| Crystal | Symmetry | Method | Bulk modulus [GPa] | experiment |
|---|---|---|---|---|
| Sb6STe8 | Cm | PET-OMAD-S+D3(BJ) (machine-learned potential) | 47 | - |
| CaMnIrGe₂ | I-4m2 | PBEsol | 115 | - |
| BaAl2S4 | P4/nbm | PET-MAD-S 1.6 (machine-learned potential) | 35 | - |
| SrLaIn | P6₃/mmc | PET-MAD-S 1.6 (machine-learned potential) | 35 | - |
| MgHgS₂ | Pmn2₁ | PBEsol | 58 | - |
| TiMo₂TaS₈ | P-6m2 | rVV10 | 55 | - |
| SnS2 | P42/nmc | r²SCAN+D3(BJ) | 28 | SnS2 (P-3m1): bulk modulus = 27.9 GPa |
| Fe₈Zn | I4/mmm | PBEsol | 167 | - |
| Ca₆NiSb₂ | P-62m | SevenNet-l3i5 (machine-learned potential) | 32 | - |
| Pd₅AgZn₄ | P4/mmm | MACE-MPA-0 (machine-learned potential) | 125 | - |
| Hf4GaSi | I422 | HSE06 | 136 | - |
| MgHg₂Zn₂Te₅ | I-4m2 | PET-OMat-S (machine-learned potential) | 36 | - |
| V₂Co | I4/mcm | MACE-MPA-0 (machine-learned potential) | 170 | - |
| SrPt2ZnGe | I-4m2 | PBEsol | 106 | - |
| Ti₄Co₅Ag | P4/mmm | PBEsol | 186 | - |
| Mg₂ZnO₃ | P2/m | optPBE-vdW | 157 | - |
| BaCuSnSb | Cmcm | PBEsol | 54 | - |
| Hf6NiSe2 | P-62m | PBEsol | 142 | - |
| Pd₈TeS | P-4 | SevenNet-l3i5 (machine-learned potential) | 127 | - |
| Mg2VI6 | P-31m | rVV10 | 21 | - |
| ScIrO₄ | P2₁/c | PBEsol | 189 | - |
| Ca4Co4BC3 | I4mm | SevenNet-0 (machine-learned potential) | 41 | - |
| HfZr2S5Te | P1 | PET-OMat-S+D3(BJ) (machine-learned potential) | 34 | - |
| Ti₃NiAg₂Al₁₅ | Cm | MACE-MPA-0 (machine-learned potential) | 92 | - |
| Na4LiI5 | Immm | PBEsol | 18 | - |
| Fe₂Co₂Pd | I4/mmm | r2SCAN | 187 | - |
| Hg₂ZnCd₃S₂Se₄ | P1 | PET-OMat-S+D3(BJ) (machine-learned potential) | 53 | - |
| InBiSe₂ | Cm | MACE-MPA-0 (machine-learned potential) | 30 | - |
| MgHg₂Te₃ | Cc | PBEsol | 40 | - |
| Ti₃Nb₂Al₂C₃ | R3m | PET-MAD-S 1.6 (machine-learned potential) | 164 | - |
| Zr₄I₄Br₃Cl | P1 | PET-OMat-S+D3(BJ) (machine-learned potential) | 28 | - |
| Ti₄NiGaN₂ | P-6m2 | PET-OMat-S (machine-learned potential) | 161 | - |